DFT results

## aqueous conversion of [ReO2(O2)(OH)(H2O)] (roughly octahedral, singlet, ligand bound by 2 O) to [ReO3(HO2)] (tetrahedral, singlet, ligand bound by 1 O, protonated at O), balanced by liquid water; ligand, in any protonation state: peroxide
LC-ωPBE-D3(BJ)/SMD//B3LYP-D4 with no outer waters results
remark: not checked against measurements
ΔG⦵ at 25 °C: -7.6 kJ mol⁻¹

## Al/Ir-terminated IrAl(110): AlH(N(CH3)3)* -> AlH* + N(CH3)3*
optB88-vdW//rev-vdW-DF2 results
remark: this method puts whole depositions too far uphill; a bond is so stretched that an adsorbate may be little more than its pieces
reaction energy with each species adsorbed separately: 0.11 eV

## substitutional H on the Se site in freestanding GaSe monolayer
r²SCAN+rVV10 results
remark: a lower bound, as the guest's own compounds aren't counted; not checked against measurements
neutral-state formation energy, Ga-rich, relative to H2 gas for H: 1.93 eV
neutral-state formation energy, Se-rich, relative to H2 gas for H: 3.19 eV

## m-hafnium oxide, substitutional magnesium on the hafnium site adjacent to substitutional nitrogen on the oxygen site, charge +2, spin 1/2, on the O site with 3 Hf at a mean 2.08 Å, about C1 symmetry, nucleus: O with 1 N at 1.31 Å and 2 Hf at 2.15 to 2.44 Å, 1.31 Å from the atom with the most spin
HSE results
Fermi contact hyperfine coupling a_iso of ¹⁷O: -21.7 MHz
electron–nuclear dipolar coupling constant T for ¹⁷O (A∥ = A_iso + 2T): -36.6 MHz
e²qQ/h for ¹⁷O: -11.6 MHz
η_Q: 0.60
spin-up minus spin-down electron count in the atom's Voronoi cell: 0.204 electrons
integrated s spin density inside the atomic PAW sphere: 0.004 electrons

## hexagonal lanthanum oxide, fluorine–vacancy pair moving on the oxygen sublattice, path: the lowest for long-range travel within one plane, charge +3
HSE results
remark: the pair may not be bound; not checked against measurements
E_mig: 0.65 eV

## α-germanium, aluminum at a substitutional site, q = -1, defect density 1×10²⁰ cm⁻³, without phonon-carrier scattering
HSE06 (partly with r²SCAN force constants) + T-matrix and Boltzmann transport results
remark: the same calculation in r2SCAN missed its lab check on dopants that give free carriers
phonon thermal conductivity degradation (T = 300 K): 16 %
defect-induced thermal resistivity at room temperature: 2.8 m K/kW

## N on O's site near the interface of amorphous HfO2 on amorphous InGa3Zn2O8, 6.4 Å into the amorphous InGa3Zn2O8 from interface 1
r²SCAN results
remark: one site in one model; the glass itself may hold the carrier; the same calculation in HSE06 missed its lab check
+1/0 CTL referenced to the VBM of amorphous InGa3Zn2O8: 0.55 eV
0/-1 CTL referenced to the VBM of amorphous InGa3Zn2O8: 0.98 eV

## hydrogenated amorphous silicon carbonitride (SiCN:H) with 21% H (modelled as Si46N32C26H28), reaction Si-N + NH3 → Si-NH2 + H-N of one molecule with one Si-N bond, at one 1.73 Å bond picked as typical, with the attacked Si bonded to 1 H, 2 N and 1 C, and the leaving N to 3 Si at angles of 123° and 126° to the bond
r²SCAN on r²SCAN+rVV10 geometries results
remark: not checked against measurements; the glass is a bond-switching model; other bonds change too; this glass's gap and easiest reactions may be those of defects
pre-reactive complex energy relative to the separated reactants (free molecule and empty glass): 2.03 eV

## amorphous InZnO_x (In/Zn = 1/1), O atom (bonded to 2 In and 1 Zn; to 3 In without the defect; 1.48 Å from the defect) at interstitial H (charge -1; as a hydroxyl; nearest metals Zn at 2.5 Å, In at 2.6 Å, In at 2.7 Å, Zn at 2.8 Å and In at 2.8 Å)
r²SCAN results
remark: not checked against measurements; a learned potential made the glass; it may ionize in a larger cell; metals trap two of the electrons, and in HSE06 such forms are almost never as stable as charge +1; includes a lasting rearrangement of the glass; without the cell's charged background, about 0.2 eV higher per unit of positive charge; with the core hole its sign may differ
O 1s binding energy shift in the initial-state approximation, relative to the O mean in the pristine film: -0.13 eV
O 1s binding energy shift without final-state effects, relative to the same atom in the absence of the defect: -0.08 eV

## the reaction Mo(PF3)6* → Mo(PF3)5* + PF3* on Si-terminated hexagonal MoSi2(10-11)
harmonic transition-state theory on r²SCAN+rVV10//rev-vdW-DF2 results
remark: the same calculation in rev-vdW-DF2 missed its lab check on barriers
200 °C forward rate constant, log10(k/s⁻¹): -2.1
300 °C forward rate constant, log10(k/s⁻¹): 0.6
400 °C forward rate constant, log10(k/s⁻¹): 2.5
300 °C reverse rate constant per site at unit coverages, log10(k/s⁻¹): -5.5
log10 of the reactive sticking probability at 300 °C: -12.8

## P21/c ZrO2 co-doped with 12.5% Al on the cation sublattice and 6.25% F on the anion sublattice, σ = 0, single SQS configuration, Zr28Al4O60F4
HSE06 on r²SCAN+rVV10 geometries results
remark: not checked against measurements
theoretical band gap E_g (counting any defect levels): 5.44 eV

## α-cristobalite SiO2(101) with surface densities of 2.4 × 10^14 cm⁻² OSiMe3 and 2.4 × 10^14 cm⁻² OH, etch step (*O)Si(CH3)3 + HCl(g) → *OH + SiCl(CH3)3(g) (HCl breaking the last Si-O back bond), surface unit cell of 1.63 nm²
transition-state theory on HSE06-D3(BJ)//r²SCAN+rVV10 results
remark: r2SCAN+rVV10 missed its lab check on barriers
base-10 logarithm of the forward rate per unoccupied site in s⁻¹, from the gas at 1 Torr, 25 °C: -21.0
base-10 logarithm of the forward rate per unoccupied site in s⁻¹, from the gas at 1 Torr, 250 °C: -11.1
base-10 logarithm of the forward rate per unoccupied site in s⁻¹, from the gas at 1 Torr, 600 °C: -5.8
log10(k/s⁻¹) from the adsorbed state at 25 °C: -18.8
log10(k/s⁻¹) from the adsorbed state at 250 °C: -5.7
log10(k/s⁻¹) from the adsorbed state at 600 °C: 1.3

## adsorbate-free C54-TiSi2(001) with respect to amorphous HfO2 with 6.7 surface OH groups/nm², initial uptake of MoO2Cl2 after the inhibitor pyridine (100 Pa; a layer with a one-molecule gap in each cell wherever it stays), precursor supplied at 10 Pa
transition-state theory on rev-vdW-DF2//r²SCAN+rVV10 (no better than guessing on published processes) results
remark: this method missed its lab check on sticking probabilities; first steps on ideal surfaces, not a film's selectivity; one patch of a glass that a learned potential made; the slab has a lower form; this approach missed its lab check on selectivity; uptake on TiSi2(001) is rough
log₁₀ of the uptake-rate ratio of TiSi2(001) to HfO2 at 250 °C: 0.0
log₁₀ of the uptake-rate ratio of TiSi2(001) to HfO2 at 400 °C: 0.1
log₁₀ of the uptake-rate ratio of TiSi2(001) to HfO2 at 550 °C: 0.4

## a 4-atom In cluster on Si(111), with one H on each top Si atom, lowest form found, unreacted with the surface
GGA-PBEsol results
remark: the same calculation in r2SCAN+rVV10 missed its lab check; a larger cell may hold a lower, longer shape; rests on an intact structure that is metastable against reacting with the surface
−E_form per atom of the adsorbed cluster, relative to isolated adatoms (positive = stable): 0.51 eV
energy to remove one atom from the cluster as an isolated adatom: 1.01 eV
per-atom atomization energy of the supported cluster, to free atoms and the bare surface: 1.60 eV
splitting energy into 2-atom + 2-atom adsorbed clusters: 1.52 eV

## a shorted capacitor of polar (Pca21) ZrO2 (001) between Si-ended CoSi2(001) electrodes, 8 cation planes thick, fluorite-type CoSi2 strained to fit the film, abrupt single-domain model, polarization counted from cubic fluorite, planes counted from the interface that the polarization points away from
r²SCAN+rVV10 results
remark: not checked against measurements
N(E_F) in cation plane 7: 0.0039 per eV per cation
N(E_F) in cation plane 8: 0.12 per eV per cation

## aluminum (Al) in Fm-3m, compression ∥ [110], all other σ_ij = 0
r²SCAN results
remark: past the first instability in r2SCAN
d(Al–Al) of the most stretched bond at a compressive strain of 25%: 3.157 Å

## Co substituting for Al at the Σ5 (210)[001] symmetric tilt grain boundary in L12 Al3Sc, one solute atom per 1.12 nm²
r²SCAN results
remark: not checked against measurements
minimum segregation energy over all sites, relative to a substitutional site in bulk Al3Sc (negative if bound): -0.93 eV

## the reaction SiI4* → SiI3* + I* on Si-terminated NbSi2(10-12)
rev-vdW-DF2 results
remark: this method missed its lab check; it probably has a faster way to split
intrinsic activation energy of the surface step, from the adsorbed reactant: 0.16 eV
saddle-point energy with respect to the gaseous reactant: -0.78 eV

## gaseous SnHCl2, name: dichlorohydridotin
ωB97M-V//ωB97X-D3(BJ) results
Sn 5p character of the vertically ionized orbital: 38 %
Cl 3p character of the vertically ionized orbital: 26 %
Sn 5s character of the vertically ionized orbital: 21 %
H 1s character of the vertically ionized orbital: 10 %
contribution from outside the free atoms' occupied shells to the orbital emptied by vertical ionisation: 4 %
r_rms of the orbital vacated on vertical ionisation: 1.9 Å

## amorphous In-Ga-Zn-O (In:Ga:Zn = 1:3:2), Zn atom (neighbours O at 1.88, 1.92 and 2.03 Å; nearest metal Ga at 2.85 Å; 2.11 Å from the defect) at an O vacancy (charge +1; the missing O was bonded to 2 In and 2 Zn; nearest metals In at 2.0 Å, Zn at 2.1 Å, Zn at 2.3 Å, In at 2.8 Å and Zn at 3.2 Å)
LAK on r²SCAN geometries results
remark: not checked against measurements; a learned potential made the glass; the isotropic part lacks core polarization; this form is never the stable one in HSE06
isotropic HFCC of ⁶⁷Zn: 39.4 MHz
principal ⁶⁷Zn hyperfine coupling constant of smallest magnitude: 33.6 MHz
⁶⁷Zn hyperfine coupling A_yy (intermediate-magnitude principal value): 36.8 MHz
⁶⁷Zn hyperfine principal value (largest in magnitude): 47.6 MHz

## Ir(CH2CHCHCH2)* + O* → Ir(CH2CHCCH2)* + OH* on Ir(111)
r²SCAN+rVV10//rev-vdW-DF2 results
remark: this method puts whole depositions too far uphill
reaction energy with each species adsorbed separately: 0.37 eV

## ruthenium cluster (n = 6) on a monolayer MoSe2 support, prior to any reaction with the substrate
r²SCAN+rVV10 results
remark: this method missed its lab check; the program warned about an electronic state; its magnetic state differs between methods
energy of the heaped or upright form less the flat-lying form: -2.41 eV

## Ru(0001) with a quarter monolayer of atomic oxygen adsorbed at hcp hollows in a (2×2) arrangement, surface Ru atom (bonded to H, O and 9 Ru; 1.1 Å below the adsorbate-free surface's top heavy atom) beside the adsorbed product of the step Pt(MeCp)Me3 → C9H15Pt* + H* (Pt(MeCp)Me3 dissociates at a C-H bond of the ring's methyl), adsorbed at an areal density of 0.99/nm²
RPBE ΔSCF on r²SCAN+rVV10 geometries results
remark: its lab check passed, but had no case like this; the product may have lower forms
Ru 3d5/2 core-level binding energy relative to E_F (calibrated against one experimental peak): 279.99 eV
binding energy offset of the ruthenium 3d5/2 photoemission peak from the substrate's own peak: -0.01 eV

## cyclo[CCCHCHCH]* → CHCHCHCC* on Al-terminated RuAl(100)
RPBE//rev-vdW-DF2 results
intrinsic activation energy of the surface step, from the adsorbed reactant: 1.80 eV